Simulation summary

r2SCAN run on rhombohedral PdPtCuAg [R3m, No. 160] finished: elastic constant (C11) = 282 GPa, elastic constant (C12) = 134 GPa, elastic constant (C13) = 119 GPa, elastic constant (C33) = 272 GPa, elastic constant (C44) = 39.9 GPa, elastic constant (C14) = -8.9 GPa